Calculated properties

monoclinic Mg3O8Ta2 (space group C2/c), free carriers (electrons) / HSE06 + spin-orbit coupling (remark: The electrons are so heavy that they may hop rather than move in bands, which the calculation assumes) / absolute Seebeck coefficient S(T = 600 K) at doping level N = 1e+18 cm⁻³ -814 uV/K / absolute Seebeck coefficient S(T = 600 K) at doping level N = 1e+19 cm⁻³ -616 uV/K / absolute Seebeck coefficient S(T = 600 K) at doping level N = 1e+20 cm⁻³ -417 uV/K / absolute Seebeck coefficient S(T = 600 K) at doping level N = 1e+21 cm⁻³ -219 uV/K